Simulation summary

crystal; case; theory; remark; E_m(ΔV/V_0 = -1.5%, hydrostatic strain) [eV]; E_m(ΔV/V_0 = +1.5%, hydrostatic strain) [eV]; E_m at -2% biaxial (001) in-plane strain, most favourable orientation [eV]; E_m at +2% biaxial (001) in-plane strain, most favourable orientation [eV]; migration energy at -1% strain under uniaxial stress along [110], most favorable orientation [eV]; migration energy at +1% strain under uniaxial stress along [110], most favorable orientation [eV]
GaAs; chromium hopping between interstitial positions, path: the lowest for long-range travel, charge +1; r²SCAN; this method missed its lab check; 0.496; 0.421; 0.517; 0.403; 0.461; 0.435